Calculations on Rb2LaInO4 [#10] with N12-SX yield an electron effective mass m* of 0.35 m₀.
Calculations on Sr2TeBr2 [R-3m] with r2SCAN+rVV10 yield an electron effective mass m* of 0.58 m₀.
Calculations on Sc2Ge2S7 [#12] with HLE16 yield an electron effective mass m* of 0.35 m₀.
With r2SCAN+rVV10, we obtain for CdPb3Zn4Se8 [#156] (remark: doubtful: the gap is so narrow that the bands may be inverted) an electron effective mass m* of 0.94 m₀.